Calculated properties

Within r²SCAN + Boltzmann transport, chlorine adsorption system on bcc molybdenum (100) with one adsorbed atom per cell (159 Å² surface cell) (remark: this method missed its lab check; the bare face reconstructs in this cell) is found to have a non-specularity 1 − p of electron scattering (0 if specular) of 0.687, a surface-scattering contribution to the resistivity–thickness product per surface, thick-film limit of 8.79 μΩ cm nm, a σd (diffuse scattering, per defect) of 8.7 Å² and a ρt (defective) − ρt (clean), scaled to an areal defect density of 1 nm⁻² of 1.11 μΩ cm nm. Within PBEsol ΔSCF on r²SCAN+rVV10 geometries, an In atom (in CH3In; bonded to C, and to 3 O of the surface) of reacted InMe3 (split into CH3In (on O) and 2 × CH3 (on Al)) on bare (0001) surface of α-Al2O3 (coverage 0.73 per nm²) (remark: not checked against measurements; other products may be lower) is found to have a XPS chemical shift of In 3d5/2 referenced to In bound to 3 C in gaseous In(CH3)3 of -0.33 eV. Within unimolecular rate theory on CCSD(T)//PBE0-D3(BJ), gaseous CH3CH(CH3)NCHCHNH (10 Pa in 100 Pa of N2) (remark: the same calculation in ωB97M-V missed its lab check on main-group rates; faster routes may be missing) is found to have a log10(k_max / s⁻¹) for total one-step unimolecular decomposition at 100 °C, with k_max an upper bound of -23.3, a log10(k_max / s⁻¹) for total one-step unimolecular decomposition at 200 °C, with k_max an upper bound of -14.2, a log10(k_max / s⁻¹) for total one-step unimolecular decomposition at 300 °C, with k_max an upper bound of -8.3, a log10(k_max / s⁻¹) for total one-step unimolecular decomposition at 400 °C, with k_max an upper bound of -4.1 and a temperature at which the maximum estimate of the total one-step unimolecular dissociation rate reaches 0.01 s⁻¹ of 465 °C. A free-standing 1.24 nm thick (111) film of NiSi2 (Fm-3m) (12 atomic layers, both faces Si-terminated and cut 0.78 Å above the next Ni layer) was studied in RPBE on rescaled r²SCAN geometries, where its g(EF), electronic density of states per atom at the Fermi level equals 0.387 states/(eV atom). Within r²SCAN+rVV10, a shorted thin-film capacitor of wurtzite-structured AlN(0001) with Si-terminated CoSi2(111) as top and bottom electrodes (8 cation planes thick, fluorite-type CoSi2 strained to fit the film, abrupt single-domain model, planes counted from the interface that the polarization points away from) (remark: not checked against measurements; an electrode reconstructed) is found to have a N(EF) in cation plane 7 of 0.0030 per eV per cation and a N(EF) in cation plane 8 of 0.046 per eV per cation. Within HSE06//r²SCAN+rVV10, OH-bearing a-Ta2O5 + 6.3 HF(ads)/nm² in a rearranged geometry (1.27 nm² cell) (remark: a rebuilt layer, which a real surface needn't reach; one patch of a glass that a learned potential made) is found to have an Ev of the slab's upper half relative to E_vac of -9.10 eV and a CBM of the slab's upper half vs. vacuum of -3.91 eV. Within r²SCAN on r²SCAN+rVV10 geometries, one CH4 molecule in low-k organosilicate glass (SiCOH) with a 1:1 CH3:Si ratio (Si22C22O33H66 supercell) (at one cell's bottleneck, centred 1.67 Å from the nearest atom of the undisturbed glass, closest contact H to H 2.10 Å) (remark: not checked against measurements; the glass is a bond-switching model) is found to have an activation energy of permeability (peak of the lowest-barrier path across the glass, gas-phase reference) of 0.50 eV and an energy barrier for diffusion along the easiest path through the glass (highest point minus lowest-energy site) of 0.48 eV. An O atom (bonded to 2 In and 1 Ga; 2.71 Å from the defect) at an O vacancy (charge 0; the missing O was bonded to 2 In and 2 Zn; nearest metals Zn at 1.6 Å, In at 1.7 Å, In at 2.4 Å, Zn at 2.4 Å and Zn at 3.7 Å) in amorphous In-Ga-Zn-O (In:Ga:Zn = 2:1:3) was studied in r²SCAN (remark: such values missed their lab check; a learned potential made the glass), where its ¹⁷O quadrupole coupling constant (C_Q) equals 3.68 MHz and its asymmetry parameter η of the electric field gradient tensor equals 0.33. A Zn atom (bonded to 4 O; 3.54 Å from the defect) at an O vacancy holding two H (charge 0; as two H on metals; the missing O was bonded to 1 In, 1 Ga and 1 Zn; nearest metals Ga at 2.2 Å, Zn at 2.2 Å, In at 2.3 Å, Zn at 3.3 Å and Zn at 3.5 Å) in amorphous In-Ga-Zn-O (In:Ga:Zn = 1:3:6) was studied in LAK on r²SCAN geometries (remark: such values missed their lab check; a learned potential made the glass), where its ⁶⁷Zn quadrupolar coupling constant C_Q equals 22.8 MHz. An O atom (in O2; bonded to O, and to Al of the surface; one of 2 alike) of reacted H2O2 (split into O2 (on Al) and 2 × H (on N)) on pristine AlN (10-10) facet (coverage 1.08 per nm²) was studied in PBEsol ΔSCF on r²SCAN+rVV10 geometries (remark: not checked against measurements; other products may be lower; less sure, as electrons probably drifted into a level that the hole pulls down), where its O 1s core-level shift (CLS) referenced to the O with H and O as bonded neighbors in isolated gas-phase H2O2 equals -5.29 eV. Within optB88-vdW//r²SCAN+rVV10, the reaction [C2H3O2]* + MoOF4 → F* + [C2H3O2]MoOF3* at a full inhibitor layer of acetic acid (bound by AcOH → C2H3O2* + ½ H2; 7.4 per nm²) on bare W(110) (1.48 nm² cell) (remark: not checked against measurements) is found to have a ΔEr for forming the adsorbed products from the non-interacting reactants of 0.13 eV. decomposition of adsorbed Al(C2H5)I to adsorbed AlI and adsorbed C2H5 on Al/Sc-terminated Al3Sc(111) was studied in RPBE//rev-vdW-DF2, where its Ea from the adsorbed reactant equals 1.26 eV.